rev-vdW-DF2 predicts that an ordered monolayer of the carboxylic acid C7H6O2 (R-COOH → RCOO* + ½ H2, R = phenyl) on bare β-Mo2N(001) (3.69 molecules per nm², 2 per cell) (remark: this kind of calculation missed its lab check; r2SCAN+rVV10's magnetism here may be an artefact; such tilts were far too large) has a mean tilt angle θ of the tails relative to the surface normal of 7.5 °.